Calculated properties

formula, space group, theory, result
AgCO2N6, P2/c, HSE06, calculated lowest direct bandgap 3.59 eV; calculated band gap with SOC 3.48 eV
NaInTeS, "Cc, No. 9", HSE06, calculated lowest direct bandgap 2.44 eV; calculated band gap with SOC 2.34 eV; calculated direct band gap with SOC 2.34 eV
Cs2NpNb3O12, "R-3m, No. 166", HSE06, calculated lowest direct bandgap 2.55 eV; calculated band gap with SOC 2.23 eV; calculated direct band gap with SOC 2.23 eV
BaGd2Si3O10, "P2_1/m, No. 11", HSE06, calculated lowest direct bandgap 6.56 eV
Ti2At3Cl3, "P-62m, No. 189", HSE06, calculated lowest direct bandgap 2.24 eV; calculated band gap with SOC 2.16 eV
Na3YNp2Se6, "C2/m, No. 12", HSE06, calculated lowest direct bandgap 1.82 eV
KMo2O6F, "C2/c, No. 15", HSE06, calculated lowest direct bandgap 4.25 eV; calculated band gap with SOC 4.21 eV
C12H10Cu3N36O2, P-1, HSE06, calculated lowest direct bandgap 3.25 eV